Crystal; Space group; Case; Functional; Remark; Highest optical phonon frequency at Γ [1/cm]
Ba3Ga2O6; I4/mmm, tetragonal; constrained to the Sr3Ga2O6 lattice; DFT (LDA); without LO-TO splitting; 701